DFT results

r2SCAN predicts that K2O6RuSb (P23) (remark: the magnetic order is undecided) has a largest site-resolved magnetic moment of 1.56 μB, a μ_0M of 0.08 T and an E(lowest non-FM order) − E(FM) of -1 meV per magnetic atom.
Experiment gives SnCl2 (Pnma) a band gap of 3.9 eV. HSE06 predicts that cotunnite-type stannous chloride has a calculated direct band gap of 3.48 eV.
Measurements on Cu2SnS3 (Cc) find a density of 4.708 g/cm³ (monoclinic, single crystal, X-ray density). HSEsol gives dicopper tin trisulfide (Cu2SnS3) (Cc) a calculated direct band gap of 0.75 eV, a volumetric mass density of 4.83 g/cm³ and an energy above the convex hull of competing phases of -20 meV atom⁻¹.
r2SCAN gives BaAg2SnTe4 (barium silver tin telluride) (I222) a volumetric mass density of 5.84 g/cm³, an energy above the convex hull of competing phases of 8 meV atom⁻¹ and a cohesion energy of 3.16 eV atom⁻¹.
r2SCAN+U predicts that V2OCl2 (Fddd) has a volume per atom of 17.1 Å³ per atom.
Measurements on Ni4B3 (orthorhombic, Pnma) find a formation enthalpy of -179.1 kJ/mol (298 K). r2SCAN gives Ni4B3 (nickel boride) (C2/c) a formation energy from the elements of -0.28 eV atom⁻¹.
PBE predicts that ErRhAl (Pnma) has a volume per atom of 18.9 Å³ per atom.
r2SCAN predicts that intermetallic Na2CaHg3Tl3 (P63/mcm) has a volume per atom of 26.4 Å³ per atom.